Calculated properties

Within vdW-DF-cx, silicon-site rhenium (ReSi) (site 3 of 3) in HP2-silicon disulfide (substitution level 1/12) is found to have a total magnetic moment per cell of 1 Bohr magnetons and a largest local magnetic moment (spin contribution) of 0.619 Bohr magnetons.